DFT results

At the r2SCAN level, Mg2Rh4Si3 (Cmce) shows an interband part of Im ε(ω) at a photon energy of 3 eV of 11 and an interband part of Im ε(ω) at a photon energy of 5 eV of 7.0.
At the r2SCAN level, TiTaInC (P-6m2) shows an interband part of Im ε(ω) at a photon energy of 3 eV of 16 and an interband part of Im ε(ω) at a photon energy of 5 eV of 14.